Task: estimate the GGA-PBEsol result for Al3SbAs2 (I-4m2).
Answer: crystal density 3.924 g/cc, mean nearest-neighbor separation 2.507 Å, lattice parameter a 4.130 Å, cell parameter along the c axis 17.49 Å and mean bond length between the Sb site and its 4 nearest neighbours 2.618 Å

Q: What does GGA-PBE give for Cr2MoN3 (P-62c) (remark: doubtful)?
A: The crystal density is 7.479 g/cc.

In the lab, unstrained ScN (Fm-3m) shows a density of 4.2 g/cm³.
Task: estimate the GGA-PBEsol result for rock-salt ScN (Fm-3m) (ε_biax = -2% in the (001) plane).
Answer: crystal density 4.511 g/cc, mean nearest-neighbor separation 2.192 Å, distance from scandium to the closest atom in its first coordination shell 2.192 Å, first-shell Sc bond distance (max.) 2.259 Å and out-of-plane strain normal to (001) 1.037 %

Task: estimate the GGA-PBE result for NiPO4 (P3_121).
Answer: crystal density 3.087 g/cc, mean nearest-neighbor separation 1.601 Å, lattice parameter a 5.021 Å, cell parameter along the c axis 11.36 Å and mean bond length between the Ni site and its 4 nearest neighbours 1.864 Å

Task: estimate the r2SCAN meta-GGA result for CdGa2SnO6 (P-6m2).
Answer: crystal density 6.076 g/cc, mean nearest-neighbor separation 2.015 Å, lattice parameter a 3.422 Å, cell parameter along the c axis 12.58 Å and mean bond length between the Ga site and its 6 nearest neighbours 2.179 Å

Task: estimate the GGA-PBEsol result for Cu8O2SeS (F-43m) (-2% biaxial strain in the (001) plane).
Answer: crystal density 5.546 g/cc, mean nearest-neighbor separation 1.888 Å, distance from oxygen to the closest atom in its first coordination shell 1.808 Å, first-shell O bond distance (max.) 1.861 Å and out-of-plane strain normal to (001) 3.707 %

Task: estimate the GGA-PBE result for AuFeOTe (Cmme).
Answer: crystal density 8.515 g/cc, mean nearest-neighbor separation 2.429 Å, lattice parameter a 5.581 Å, b 5.666 Å, cell parameter along the c axis 9.778 Å and mean bond length between the Te site and its 13 nearest neighbours 3.333 Å

Task: estimate the GGA-PBE result for zinc-blende SnSi (100% unlike-species pairs, Pmm2 ordering).
Answer: crystal density 4.361 g/cc and mean nearest-neighbor separation 2.628 Å

Experimentally, V2S5 (phase not stated) has a density of 3 g/cm³ (specific gravity).
Q: What does GGA-PBEsol give for V2S5 (I4/mmm)?
A: The crystal density is 2.199 g/cc, the mean nearest-neighbor separation is 2.179 Å, the lattice parameter a is 6.053 Å, the cell parameter along the c axis is 10.80 Å and the mean bond length between the S site and its 2 nearest neighbours is 2.198 Å.

Q: What does GGA-PBEsol give for SrNi2As2 (P4/nmm)?
A: The crystal density is 7.016 g/cc, the mean nearest-neighbor separation is 2.559 Å, the lattice parameter a is 4.180 Å, the cell parameter along the c axis is 9.614 Å and the d_avg (Ni site to first-shell neighbours) is 2.408 Å.

Q: What does GGA-PBE give for ScAuC2 (P4/nmm)?
A: The crystal density is 8.229 g/cc, the mean nearest-neighbor separation is 1.816 Å, the lattice parameter a is 3.685 Å, the cell parameter along the c axis is 7.903 Å and the mean bond length between the Au site and its 8 nearest neighbours is 2.534 Å.

Q: What does GGA-PBE give for PbHgZn2Te4 (Cm)?
A: The crystal density is 6.399 g/cc, the mean nearest-neighbor separation is 2.754 Å, the lattice parameter a is 16.31 Å, the b is 4.456 Å, the cell parameter along the c axis is 7.674 Å and the lattice angle β of the conventional cell is 102.5 °.

Task: estimate the r2SCAN meta-GGA result for Mg2TiSiO6 (Cm).
Answer: crystal density 3.392 g/cc, mean nearest-neighbor separation 1.775 Å, b 3.004 Å, cell parameter along the c axis 5.698 Å, lattice angle β of the conventional cell 100.8 ° and mean bond length between the Ti site and its 4 nearest neighbours 1.807 Å

Task: estimate the r2SCAN meta-GGA result for Rb2NaSbCl6 (Fm-3m).
Answer: crystal density 2.901 g/cc, mean nearest-neighbor separation 2.866 Å, lattice parameter a 10.65 Å and mean bond length between the Na site and its 6 nearest neighbours 2.694 Å

Q: What does GGA-PBE give for Si5GeSb8 (Pm)?
A: The crystal density is 4.245 g/cc, the mean nearest-neighbor separation is 2.656 Å, the lattice parameter a is 11.00 Å, the b is 4.383 Å, the cell parameter along the c axis is 11.03 Å and the lattice angle β of the conventional cell is 119.2 °.

Task: estimate the GGA-PBEsol result for InAl5Sb6 (P3m1).
Answer: crystal density 4.496 g/cc, mean nearest-neighbor separation 2.678 Å, lattice parameter a 4.405 Å, cell parameter along the c axis 21.54 Å and mean bond length between the Sb site and its 4 nearest neighbours 2.697 Å

Task: estimate the DFT-LDA result for MgMn2Se4 (Fd-3m) (magnetic moments reversed on every other (001) plane).
Answer: crystal density 5.358 g/cc and mean nearest-neighbor separation 2.441 Å

Task: estimate the r2SCAN meta-GGA result for Zr5NbN6 (P-3m1).
Answer: crystal density 7.406 g/cc, mean nearest-neighbor separation 2.272 Å, lattice parameter a 3.223 Å, cell parameter along the c axis 15.78 Å and mean bond length between the Zr site and its 6 nearest neighbours 2.286 Å

Q: What does GGA-PBEsol give for LiCoNbO4 (P4_322)?
A: The crystal density is 4.950 g/cc, the mean nearest-neighbor separation is 1.913 Å, the lattice parameter a is 5.966 Å, the cell parameter along the c axis is 8.398 Å and the mean bond length between the Co site and its 6 nearest neighbours is 2.053 Å.

When SnOS (phase not stated) is measured, the density is 5.31 g/cm³ (experimental, not X-ray).
Q: What does GGA-PBEsol give for SnOS (P213)?
A: The crystal density is 5.892 g/cc.

Task: estimate the PBE+D3(BJ) result for HfZrTiS6 (R3).
Answer: crystal density 4.597 g/cc, mean nearest-neighbor separation 2.463 Å, lattice parameter a 6.128 Å, cell parameter along the c axis 16.99 Å and mean bond length between the S site and its 3 nearest neighbours 2.503 Å

Q: What does r2SCAN+D3(BJ) give for AuSe2NbO7 (Cmcm)?
A: The crystal density is 6.085 g/cc, the mean nearest-neighbor separation is 1.818 Å, the lattice parameter a is 10.40 Å, the b is 8.062 Å, the cell parameter along the c axis is 7.289 Å and the mean bond length between the Au site and its 4 nearest neighbours is 2.400 Å.

Q: What does GGA-PBE give for MgZn5S5Te (P3m1)?
A: The crystal density is 4.000 g/cc, the mean nearest-neighbor separation is 2.398 Å, the lattice parameter a is 3.948 Å, the cell parameter along the c axis is 19.66 Å and the mean bond length between the Mg site and its 4 nearest neighbours is 2.619 Å.

Task: estimate the GGA-PBEsol result for YGa4BN6 (P3m1).
Answer: crystal density 5.604 g/cc, mean nearest-neighbor separation 1.877 Å, lattice parameter a 3.180 Å, cell parameter along the c axis 15.66 Å and mean bond length between the Y site and its 4 nearest neighbours 2.156 Å